Calculated properties

At the r²SCAN+rVV10//rev-vdW-DF2 level, the gas-to-solid reaction forming one MoSi2(s) from Mo(PF3)6(g) and 4 SiH3Cl(g), with 6 PF3(g), 2 SiCl2(g) and 6 H2(g) as by-products (remark: this method missed its lab check, putting depositions too far uphill) shows an electronic reaction energy of 5.86 eV, a reaction free energy with each gas at 1 bar (200 °C) of -0.93 eV, a reaction free energy with each gas at 1 bar (300 °C) of -2.19 eV and a reaction free energy with each gas at 1 bar (400 °C) of -3.45 eV. At the RPBE//rev-vdW-DF2 level, the reaction Cu(P(CH3)3)(acac)(g) + 3 Al(CH3)3(g) → CuAl2(s) + Al(acac)(CH3)2(g) + P(CH3)3(g) + 7/3 CH3CCH(g) + 35/6 H2(g) (acac: acetylacetonate) (remark: this method missed its lab check, putting depositions too far uphill) shows an electronic reaction energy of 4.21 eV, a reaction free energy with each gas at 1 bar (200 °C) of 0.26 eV, a reaction free energy with each gas at 1 bar (300 °C) of -0.36 eV and a reaction free energy with each gas at 1 bar (400 °C) of -0.98 eV. At the r²SCAN+rVV10//rev-vdW-DF2 level, the reaction WCl6(g) + 5 SiH3CH3(g) → WSi2(s) + 3 SiCl2(g) + 15/2 H2(g) + 5 CH3(g) (remark: this method missed its lab check, putting depositions too far uphill) shows an electronic reaction energy of 10.49 eV, a reaction free energy with each gas at 1 bar (200 °C) of 3.47 eV, a reaction free energy with each gas at 1 bar (300 °C) of 2.20 eV and a reaction free energy with each gas at 1 bar (400 °C) of 0.93 eV. At the optB88-vdW//rev-vdW-DF2 level, the reaction 1/2 NiSi(s) + SiH2Cl2(g) → 1/2 NiSi2(s) + 1/2 SiCl4(g) + H2(g) (remark: not checked against measurements) shows an electronic reaction energy of -0.02 eV, a reaction free energy with each gas at 1 bar (200 °C) of -0.21 eV, a reaction free energy with each gas at 1 bar (300 °C) of -0.24 eV and a reaction free energy with each gas at 1 bar (400 °C) of -0.28 eV. According to optB88-vdW//rev-vdW-DF2, the reaction MoCp(CO)2(NO)(g) + 5/2 CH3OH(g) → Mo(s) + CpH(g) + 9/2 HCHO(g) + NO(g) (remark: this method missed its lab check, putting depositions too far uphill) has an electronic reaction energy of 5.96 eV, a reaction free energy with each gas at 1 bar (200 °C) of 3.42 eV, a reaction free energy with each gas at 1 bar (300 °C) of 2.98 eV and a reaction free energy with each gas at 1 bar (400 °C) of 2.55 eV. At the r²SCAN+rVV10//rev-vdW-DF2 level, the reaction Ru(MeCp)2(g) + 12 O2(g) → Ru(s) + 12 CO2(g) + 7 H2(g) (remark: this method missed its lab check, putting depositions too far uphill) shows an electronic reaction energy of -46.16 eV, a reaction free energy with each gas at 1 bar (200 °C) of -50.21 eV, a reaction free energy with each gas at 1 bar (300 °C) of -50.86 eV and a reaction free energy with each gas at 1 bar (400 °C) of -51.54 eV. According to RPBE//rev-vdW-DF2, the reaction Ni(iPr-amd)2(g) + 4 SiH3Cl(g) → NiSi2(s) + 2 CH3CH(CH3)NCCH2(g) + 2 SiCl2(g) + 2 CH3CN(g) + C2H2(g) + 10 H2(g) (iPr-amd: N,N'-diisopropylacetamidinate) (remark: this method missed its lab check, putting depositions too far uphill) has an electronic reaction energy of 8.14 eV, a reaction free energy with each gas at 1 bar (200 °C) of -1.55 eV, a reaction free energy with each gas at 1 bar (300 °C) of -3.24 eV and a reaction free energy with each gas at 1 bar (400 °C) of -4.94 eV. According to optB88-vdW//rev-vdW-DF2, the reaction Ni(PF3)4(g) + SiHCl3(g) + H2(g) → NiSi(s) + 4 PF3(g) + 3 HCl(g) (remark: this method missed its lab check, putting depositions too far uphill) has an electronic reaction energy of 3.36 eV, a reaction free energy with each gas at 1 bar (200 °C) of 0.19 eV, a reaction free energy with each gas at 1 bar (300 °C) of -0.41 eV and a reaction free energy with each gas at 1 bar (400 °C) of -1.01 eV. According to rev-vdW-DF2, the reaction Rh(EtCp)(cod)(g) → Rh(s) + 39/4 C(s) + 21/4 CH4(g) (cod: 1,5-cyclooctadiene) (remark: this method missed its lab check, putting depositions too far uphill) has an electronic reaction energy of -5.40 eV, a reaction free energy with each gas at 1 bar (200 °C) of -8.44 eV, a reaction free energy with each gas at 1 bar (300 °C) of -9.00 eV and a reaction free energy with each gas at 1 bar (400 °C) of -9.54 eV. According to RPBE//rev-vdW-DF2, the reaction Rh(CH2CHCH2)(CO)2(g) + 2 H2O(g) → Rh(s) + 2 CO2(g) + 3/2 C2H2(g) + 3 H2(g) (remark: this method missed its lab check, putting depositions too far uphill) has an electronic reaction energy of 3.12 eV, a reaction free energy with each gas at 1 bar (200 °C) of 0.58 eV, a reaction free energy with each gas at 1 bar (300 °C) of 0.18 eV and a reaction free energy with each gas at 1 bar (400 °C) of -0.23 eV. At the rev-vdW-DF2 level, the reaction 5 CoSi(s) + Co(acac)2(g) → 3 Co2Si(s) + 2 SiO2(s) + 13/2 C(s) + 7/2 CH4(g) (acac: acetylacetonate) (remark: this method missed its lab check, putting depositions too far uphill) shows an electronic reaction energy of -10.74 eV, a reaction free energy with each gas at 1 bar (200 °C) of -11.93 eV, a reaction free energy with each gas at 1 bar (300 °C) of -12.14 eV and a reaction free energy with each gas at 1 bar (400 °C) of -12.33 eV. According to RPBE//rev-vdW-DF2, the reaction Ni(PF3)4(g) → Ni(s) + 4 PF3(g) (remark: this method missed its lab check, putting depositions too far uphill) has an electronic reaction energy of 1.45 eV, a reaction free energy with each gas at 1 bar (200 °C) of -1.05 eV, a reaction free energy with each gas at 1 bar (300 °C) of -1.52 eV and a reaction free energy with each gas at 1 bar (400 °C) of -1.98 eV. According to optB88-vdW//rev-vdW-DF2, the reaction Ir(CH2CHCH2)3(g) + AlH3(N(CH3)3)(g) → IrAl(s) + 11/2 C2H4(g) + HCN(g) + 2 H2(g) (remark: this method missed its lab check, putting depositions too far uphill) has an electronic reaction energy of 0.86 eV, a reaction free energy with each gas at 1 bar (200 °C) of -4.38 eV, a reaction free energy with each gas at 1 bar (300 °C) of -5.36 eV and a reaction free energy with each gas at 1 bar (400 °C) of -6.33 eV. At the RPBE//rev-vdW-DF2 level, the reaction Ir(acac)(CO)2(g) + 3 O3(g) → Ir(s) + 7 CO(g) + 7/2 H2(g) + 3 O2(g) (acac: acetylacetonate) (remark: this method missed its lab check, putting depositions too far uphill) shows an electronic reaction energy of -2.87 eV, a reaction free energy with each gas at 1 bar (200 °C) of -10.45 eV, a reaction free energy with each gas at 1 bar (300 °C) of -11.81 eV and a reaction free energy with each gas at 1 bar (400 °C) of -13.16 eV. At the rev-vdW-DF2 level, the reaction ScCp2Cl(g) + 11/2 [AlH(CH3)2]2(g) → Al3Sc(s) + 2 AlCp(g) + 5 Al(CH3)3(g) + AlCl(g) + 2 H2(g) + 7 CH4(g) (remark: this method missed its lab check, putting depositions too far uphill) shows an electronic reaction energy of 3.12 eV, a reaction free energy with each gas at 1 bar (200 °C) of -3.20 eV, a reaction free energy with each gas at 1 bar (300 °C) of -4.52 eV and a reaction free energy with each gas at 1 bar (400 °C) of -5.81 eV. According to r²SCAN+rVV10//rev-vdW-DF2, the reaction 23 TiAl(s) + AlH3(N(CH3)3)(g) → 12 TiAl2(s) + Ti2N(s) + 6 TiH2(s) + 3 TiC(s) (remark: this method missed its lab check, putting depositions too far uphill) has an electronic reaction energy of -15.83 eV, a reaction free energy with each gas at 1 bar (200 °C) of -14.61 eV, a reaction free energy with each gas at 1 bar (300 °C) of -14.22 eV and a reaction free energy with each gas at 1 bar (400 °C) of -13.84 eV. At the RPBE//rev-vdW-DF2 level, the reaction Co(acac)2(g) + 2 SiH2I2(g) → CoSi2(s) + 3 C2H2(g) + 4 CO(g) + 6 H2(g) + 2 I2(g) (acac: acetylacetonate) (remark: this method missed its lab check, putting depositions too far uphill) shows an electronic reaction energy of 12.77 eV, a reaction free energy with each gas at 1 bar (200 °C) of 3.35 eV, a reaction free energy with each gas at 1 bar (300 °C) of 1.69 eV and a reaction free energy with each gas at 1 bar (400 °C) of 0.03 eV. According to RPBE//rev-vdW-DF2, the reaction Rh(Me-amd)(CO)2(g) + 2 SiH2I2(g) → RhSi(s) + SiI4(g) + CH3CHNCH3(g) + HCN(g) + 2 CO(g) + 5/2 H2(g) (Me-amd: N,N'-dimethylacetamidinate) (remark: this method missed its lab check, putting depositions too far uphill) has an electronic reaction energy of 1.17 eV, a reaction free energy with each gas at 1 bar (200 °C) of -1.90 eV, a reaction free energy with each gas at 1 bar (300 °C) of -2.45 eV and a reaction free energy with each gas at 1 bar (400 °C) of -3.01 eV. According to optB88-vdW//rev-vdW-DF2, the reaction 2 Co(acac)2(g) + 9 AlH3(N(CH3)3)(g) → Co2Al9(s) + 5 N(CH3)3(g) + 4 CH3CHCH2(g) + 4 C2H4(g) + 4 HCN(g) + 8 CO(g) + 47/2 H2(g) (acac: acetylacetonate) (remark: this method missed its lab check, putting depositions too far uphill) has an electronic reaction energy of 19.71 eV, a reaction free energy with each gas at 1 bar (200 °C) of -9.04 eV, a reaction free energy with each gas at 1 bar (300 °C) of -14.20 eV and a reaction free energy with each gas at 1 bar (400 °C) of -19.39 eV. At the r²SCAN+rVV10//rev-vdW-DF2 level, the net ALD reaction NbI5(g) + 13/4 SiH3N(CH3)2(g) → NbSi2(s) + 13/2 H2(g) + 13/4 CH3NCH2(g) + 5/4 SiI4(g) (remark: this method missed its lab check, putting depositions too far uphill) shows an electronic reaction energy of 3.35 eV, a reaction free energy with each gas at 1 bar (200 °C) of -1.24 eV, a reaction free energy with each gas at 1 bar (300 °C) of -2.03 eV and a reaction free energy with each gas at 1 bar (400 °C) of -2.83 eV. According to RPBE//rev-vdW-DF2, the reaction Ru(CH2CHCH2)2(cod)(g) → Ru(s) + 17/2 C(s) + 11/2 CH4(g) (cod: 1,5-cyclooctadiene) (remark: this method missed its lab check, putting depositions too far uphill) has an electronic reaction energy of -6.24 eV, a reaction free energy with each gas at 1 bar (200 °C) of -9.63 eV, a reaction free energy with each gas at 1 bar (300 °C) of -10.26 eV and a reaction free energy with each gas at 1 bar (400 °C) of -10.87 eV. According to r²SCAN+rVV10//rev-vdW-DF2, the reaction Ti(N(CH3)2)4(g) + 3/2 [Al(N(CH3)2)3]2(g) → Al3Ti(s) + 13 CH3NCH2(g) + 13/2 H2(g) (remark: this method missed its lab check, putting depositions too far uphill) has an electronic reaction energy of 22.94 eV, a reaction free energy with each gas at 1 bar (200 °C) of 8.25 eV, a reaction free energy with each gas at 1 bar (300 °C) of 5.69 eV and a reaction free energy with each gas at 1 bar (400 °C) of 3.11 eV. At the RPBE//rev-vdW-DF2 level, the reaction 11 Al3Ti(s) + Ti(CH3CH(CH3)O)4(g) → 4/3 Al2O3(s) + 12 TiC(s) + 91/3 Al(s) + 14 H2(g) (remark: this method missed its lab check, putting depositions too far uphill) shows an electronic reaction energy of -2.37 eV, a reaction free energy with each gas at 1 bar (200 °C) of -12.86 eV, a reaction free energy with each gas at 1 bar (300 °C) of -14.35 eV and a reaction free energy with each gas at 1 bar (400 °C) of -15.86 eV. At the rev-vdW-DF2 level, the reaction NiCp(NO)(g) + 4 Al(CH3)3(g) → NiAl3(s) + AlCp(g) + HCN(g) + CO(g) + 5/2 H2(g) + 10 CH3(g) (remark: this method missed its lab check, putting depositions too far uphill) shows an electronic reaction energy of 18.39 eV, a reaction free energy with each gas at 1 bar (200 °C) of 10.62 eV, a reaction free energy with each gas at 1 bar (300 °C) of 9.29 eV and a reaction free energy with each gas at 1 bar (400 °C) of 7.97 eV.